DFT results

- AlGa2InSb4 (space group P-42m, no. 111), (001)-plane biaxial strain: +2%, cell clamped out of plane: hybrid DFT (HSE06) average nearest-neighbor distance 2.728 Å, shortest Ga–neighbor distance in the first coordination shell 2.714 Å, maximum distance from Ga to its first-shell neighbors 2.714 Å
- AgCsH2I4 (space group I422, no. 97), lattice fixed to that of CsKH2I4: DFT (r2SCAN) average nearest-neighbor distance 2.407 Å, average of the 8 shortest interatomic distances from the Ag site 3.857 Å
- AlGa (space group R-3m, no. 166), lattice fixed to that of MgGa: DFT (PBEsol) average nearest-neighbor distance 2.887 Å, average of the 12 shortest interatomic distances from the Al site 3.000 Å
- ErPtBi (space group F-43m), on the lattice of ErPtSb: DFT (PBEsol) average nearest-neighbor distance 2.824 Å, average of the 4 shortest interatomic distances from the Bi site 2.824 Å
- CoHf2V3 (space group R-3m, no. 166), [11-20] axis strained by +2%, remaining dimensions unchanged: DFT (r2SCAN) average nearest-neighbor distance 2.676 Å, shortest V–neighbor distance in the first coordination shell 2.530 Å, maximum distance from V to its first-shell neighbors 2.599 Å
- Mo2ReSSe5 (space group Cm, no. 8), (001)-plane biaxial strain: -2.4%, cell clamped out of plane: r2SCAN+D3(BJ) average nearest-neighbor distance 2.445 Å, shortest S–neighbor distance in the first coordination shell 2.354 Å, maximum distance from S to its first-shell neighbors 2.379 Å
- CaAl2SiSn (space group P3m1), on the lattice of SrAl2SiSn: DFT (r2SCAN) average nearest-neighbor distance 2.738 Å, average of the 6 shortest interatomic distances from the Ca site 3.242 Å
- Al2AsP (space group P-4m2, no. 115), [001] axis strained by +2.4%, remaining dimensions unchanged: DFT (r2SCAN) average nearest-neighbor distance 2.419 Å, shortest As–neighbor distance in the first coordination shell 2.460 Å, maximum distance from As to its first-shell neighbors 2.460 Å
- Fe2O7Sb2 (space group C2/m, no. 12), lattice fixed to that of Fe2As2O7: DFT (PBEsol) (remark: doubtful) average nearest-neighbor distance 1.901 Å, average of the 4 shortest interatomic distances from the Sb site 1.898 Å
- 1T-TiS2 (space group P-3m1), +3.6% shear strain between [1-100] and [11-20]: r2SCAN+D3(BJ) average nearest-neighbor distance 2.399 Å, shortest S–neighbor distance in the first coordination shell 2.399 Å, maximum distance from S to its first-shell neighbors 2.432 Å
- Ag2InS4Sc (space group I-4, no. 82), under +3.6% shear between [001] and [100]: DFT (r2SCAN) average nearest-neighbor distance 2.480 Å, shortest In–neighbor distance in the first coordination shell 2.469 Å, maximum distance from In to its first-shell neighbors 2.477 Å
- 1T-titanium diselenide (space group P-3m1, no. 164), under +4.5% shear between [1-100] and [0001]: r2SCAN+D3(BJ) average nearest-neighbor distance 2.543 Å, shortest Ti–neighbor distance in the first coordination shell 2.543 Å, maximum distance from Ti to its first-shell neighbors 2.548 Å